Simulation summary

r2SCAN+rVV10 gives Ba3FeUSe6 (R-3c) a CBM effective mass of 2.70 m0.